Computed values

## tetragonal Cr4Ru (space group No. 87)
DFT-r2SCAN results
shortest Cr–Cr bond length: 2.52 Å
shortest Cr–Ru distance: 2.60 Å

## monoclinic YAgTe2 (space group No. 5)
r²SCAN+rVV10 results
shortest Ag–Te distance: 2.82 Å
shortest Y–Te distance: 3.03 Å

## La2YAg2 (space group P21/m)
DFT-r2SCAN results
shortest Ag–Ag bond length: 2.94 Å
shortest Y–Ag distance: 2.96 Å
shortest La–Ag distance: 3.19 Å

## LiLa2AsO6 (space group C2/m)
DFT-r2SCAN results
shortest As–O distance: 1.83 Å
shortest Li–O distance: 2.05 Å
shortest La–O distance: 2.44 Å

## WNiRhPt3 (space group Cmcm)
DFT-r2SCAN results
shortest Ni–Pt distance: 2.64 Å
shortest Rh–Pt distance: 2.66 Å
shortest W–Pt distance: 2.72 Å

## ScMn2GeC (space group Cmcm)
DFT-r2SCAN results
shortest Mn–C distance: 1.85 Å
shortest Mn–Ge distance: 2.41 Å
shortest Sc–C distance: 2.45 Å

## monoclinic Ce4N2Te3 (space group No. 12)
r²SCAN+rVV10 results
shortest Ce–N distance: 2.19 Å
shortest Ce–Te distance: 3.12 Å

## triclinic C13H14BrNO2S2 (space group No. 2)
r²SCAN+rVV10 results
shortest C–H distance: 1.08 Å
shortest C–N distance: 1.16 Å
shortest C–O distance: 1.35 Å
shortest C–C bond length: 1.37 Å
shortest C–S distance: 1.75 Å
shortest C–Br distance: 1.90 Å

## rhombohedral La2Pd5Au12 (space group No. 166)
DFT-r2SCAN results
shortest Pd–Au distance: 2.73 Å
shortest Au–Au bond length: 2.75 Å
shortest Pd–Pd bond length: 2.85 Å
shortest La–Pd distance: 2.97 Å

## CeY3Ru3 (space group R3m)
DFT-r2SCAN results
shortest Ce–Ru distance: 2.55 Å
shortest Y–Ru distance: 2.85 Å

## tetragonal Ba2SrSnN (space group No. 123)
r²SCAN+rVV10 results
shortest Sr–N distance: 2.64 Å
shortest Ba–N distance: 2.74 Å
shortest Ba–Sn distance: 3.80 Å

## monoclinic CeFe2Br8 (space group No. 12)
r²SCAN+U+rVV10 results
shortest Fe–Br distance: 2.32 Å
shortest Ce–Br distance: 2.81 Å